| Crystal | Space group | Case | Theory | Remark | Result |
|---|---|---|---|---|---|
| Ca2PbI6 (calcium lead iodide) | P-31m | sheet, 1 monolayer | rVV10 | - | electron effective mass 0.71 m_e |
| YScInN3 (yttrium scandium indium nitride) | P4/nmm | (100) slab, film thickness 9.9 Å | DFT (LDA) | - | computed direct gap Eg,dir 0.542 eV |
| ScIn3S6 | P21/m | Y substituting for Sc, 1 in 4 | DFT-PBEsol | - | substitution energy E_sub -0.8 eV |
| Cd3SbBr3 | Pm | Hg dopant on a Cd site (site 1 of 3), 1-in-12 replacement | HSEsol | - | computed widest band gap in the vicinity of the Fermi level 1.408 eV; computed energy gap between occupied and unoccupied states 1.408 eV |
| HfTa4C2N2 | C2/m | - | SG4 | - | ΔEf -0.9 eV per atom |
| TaB2 (tantalum boride) | P-3m1 | Al dopant on a Ta site, 1-in-18 replacement | mBEEF | doubtful: it includes the strain energy of another functional's geometry | substitution energy E_sub 1.7 eV |
| Ti2Si5C7 | R3m | - | DFT-HSE06 | - | computed widest band gap in the vicinity of the Fermi level 1.737 eV; computed energy gap between occupied and unoccupied states 1.737 eV |
| intermetallic Sr2Ni5PdSn | Cm | - | DFT-HSE06 | - | ΔEf -0.1 eV per atom |
| ordered Cs0.6Rb0.4I (100) | C2/m | film thickness 7.6 Å | DFT-r2SCAN | - | surface energy σ 0.2 J/m² |
| SrMg4Ge3 (strontium magnesium germanide) | P4/mmm | Ba dopant on a Sr site, 1-in-4 replacement | DFT-PBEsol | - | substitution energy E_sub -0.2 eV |
| HfTiGe (hafnium titanium germanide) | P-62m | - | DFT-PBEsol | - | computed energy band gap 0.0 eV |
| Nb4ZnSnC2 (niobium zinc tin carbide) | P-6m2 | neutral antisite Sn on the Nb sublattice (site 1 of 2), 32-atom supercell, referenced to the pure elements | DFT-r2SCAN | - | ΔEf 4.6 eV |
| La3AuS6 (lanthanum gold sulfide) | P-1 | - | DFT-r2SCAN | doubtful | direction-averaged hole mass mh (harmonic mean) 1.002 m_e |
| MnPSe4 | C2/m | sheet, 1 monolayer | r²SCAN+rVV10 | - | total magnetic moment per atom 0.4 μB/atom |
| SrTaNO2 | I4cm | neutral N vacancy, 40 atoms/cell | DFT-PBEsol | doubtful | net magnetic moment of the simulation cell (spin only) 1.064 Bohr magnetons |
| KCeSiS4 | P21/m | - | DFT-r2SCAN | - | largest single-site spin moment (m_max) 0.989 Bohr magnetons |